Calculated properties

| compound | case | functional | remark | result |
|---|---|---|---|---|
| a polycrystalline bcc W interconnect line with no liner | trench twice as deep as wide, 295 K, diffuse walls, grains as long as the conductor is wide | r2SCAN + a Boltzmann-Landauer line model | not checked against measurements; some of the line model's inputs missed their lab checks; the comparison may favor copper | ratio of its resistance to that of a Cu line with a 1 nm liner (10 nm wide trench) 2.11; ratio of its resistance to that of a Cu line with a 1 nm liner (20 nm wide trench) 2.62; ratio of its resistance to that of a Cu line with a 1 nm liner (50 nm wide trench) 2.92 |
| gas-phase ion-pair formation e⁻ + IrH(chd) → Ir(chd)⁺ + H⁻ + e⁻ | chd: 1,3-cyclohexadiene | r2SCAN-D4//ωB97X-D3(BJ) | not checked against measurements | thermochemical threshold energy at 0 K 9.21 eV |